Calculations on Mo₅Ni in Cmmm, no. 65 with EAM (force field) yield a bulk elastic modulus of 213 GPa.